| Compound | Space group | Functional | Result |
|---|---|---|---|
| Cd4SSeTe2 | P-4m2 | SCAN0 | calculated band gap 2.2 eV |
| Ti2Si | I4/mcm | DFT (r2SCAN) | density 4.432 g/cm³; mean distance to the nearest neighbour 2.574 Å; lattice constant a 6.141 Å; lattice constant c 4.920 Å; mean distance from the Ti site to its 5 nearest neighbours 2.640 Å |